First-principles data

mBEEF run on ordered K0.5Li0.5NbO3 [R3] (remark: doubtful: the cell and its end members may not have kept one structure) finished: energy of mixing from LiNbO3 and KNbO3 in the R3c structure = 49.99 meV/atom